Simulation summary

1. Mg₂Pb₆Te₅SSe₂ (space group P1): r2SCAN (remark: doubtful: it includes the strain energy of another functional's geometry) formation energy from the elements -0.68 eV/atom
2. Ta₄AlGe (space group I422): r²SCAN+D3(BJ) formation energy from the elements -0.32 eV/atom
3. GeSb2SeTe3 (space group Pm): TPSS (remark: doubtful: it includes the strain energy of another functional's geometry) formation energy from the elements -0.14 eV/atom
4. ScTl₅S₄ (space group C2/m), two-dimensional structure, 1L: r²SCAN+rVV10 formation energy from the elements -0.83 eV/atom
5. BaSrMg₁₀Ni₄ (space group C2/m): r2SCAN formation energy from the elements -0.05 eV/atom
6. Cu₂SiS₃ (space group Imm2): r²SCAN+D4 formation energy from the elements -0.60 eV/atom
7. TiRuCoAl (space group F-43m): SevenNet-0 (machine-learned potential) formation energy from the elements -0.75 eV/atom
8. RhPtNi₂Ge₂ (space group P4mm): TPSS (remark: doubtful: it includes the strain energy of another functional's geometry) formation energy from the elements -0.45 eV/atom